Within DFT-PBE, ordered CaHf₀.₅Zr₀.₅Te₃ (P2₁/c) is found to have a formation energy of -1.08 eV/atom.

The (001) facet of rock-salt InN (Fm3̄m) (film thickness 4.7 Å) was studied in DFT-PBE (remark: doubtful: it includes the strain energy of another functional's geometry), where its surface energy equals 0.66 J/m2.

Within DFT-PBEsol, the (11-20) surface of CdZnTe2 (R3m) (6.6 Å film) is found to have an ionization energy of 5.24 eV.

The (11-20) surface of BiSb (R3m) (8.9 Å film) was studied in DFT-PBEsol, where its surface energy equals 0.38 J/m2.

A sheet of SnSb2Se2Te2 (R3m) (1 layer) was studied in PBE+D3(BJ), where its formation energy equals -0.18 eV/atom.

Neutral Li at an interstitial site in ordered InGa₀.₅Al₀.₅O₃ (P6̄m2) (relative to the pure elements, supercell of 30 atoms) was studied in PBE+D3(BJ) (remark: doubtful: it includes the strain energy of another functional's geometry), where its formation energy equals 0.05 eV.

Within DFT-PBEsol, an atomically thin sheet of ZrTeSe is found to have a work function of 5.05 eV.

In replacing Sn (site 2 of 2) in Sn₂SiGe₃ (P3m1) (doped with 12.5% indium) was studied in DFT-PBEsol, where its lattice constant a equals 4.168 Å, its lattice constant c equals 10.35 Å, its mean distance from the doped site to its 4 nearest neighbours equals 2.595 Å and its change in volume per atom equals -0.299 %.

Within DFT-PBEsol, a slab cut parallel to the (001) plane of Co₂GaAs (around 9 Å in thickness, indices relative to the ordered structure's axes, outermost Co exchanged for Pt) (remark: doubtful) is found to have a density of states within about 0.2 eV of the Fermi level of 0.651 states/eV per atom.

MoSi2-type Hf₂Cu (I4/mmm) was studied in PET-OMAD-S (machine-learned potential), where its formation energy equals -0.16 eV/atom.

Within PBE+D3(BJ), a neutral missing Ga atom (site 6 of 6) in Ga₆P₅As (Cm) (36-atom host supercell) (remark: doubtful) is found to have a net spin moment of the cell of 0.321 μB and a largest spin moment on one atom of 0.033 μB.

The (110) facet of rock-salt InP (Fm3̄m) (film thickness 7.8 Å) was studied in rev-vdW-DF2, where its density of states within about 0.2 eV of the Fermi level equals 0.374 states/eV per atom.

Within DFT-r2SCAN, neutral antisite Ru on the Lu sublattice in LuRu₂Si₂ (I4/mmm) (relative to the pure elements, supercell of 25 atoms) (remark: doubtful: it includes the strain energy of another functional's geometry) is found to have a formation energy of 4.41 eV.

epsilon-Ti₂N was studied in DFT-PBEsol, where its density of states within about 0.4 eV of the Fermi level equals 0.505 states/eV per atom.

Within DFT-PBE, RhCo (P6₃/mmc) is found to have a lattice constant a of 2.657 Å, a lattice constant c of 8.407 Å, a density of 10.45 g/cm³, a mean distance to the nearest neighbour of 2.602 Å and a shortest distance between two atoms of 2.602 Å.

SnGeHfSiO8 (Imm2) was studied in DFT-PBEsol, where its energy of mixing from SnGeSi2O8 and SnGeHf2O8 in the Imm2 structure equals 33.00 meV/atom.